DFT-r2SCAN gives Y$_{3}$Cu$_{2}$Zn$_{4}$ (C2/m) a min. internuclear distance of 2.493 Å.
DFT-r2SCAN predicts that Fe$_{3}$Co$_{2}$Pd(101) (P4/mmm) (10.4 Å thin film) has a near-Fermi-level density of states (DOS, window half-width ≈ 0.2 eV) of 0.487 states/eV per atom, a spin polarization ratio near the Fermi energy of -48.41 % and a maximum local spin moment of 3.209 μ_B.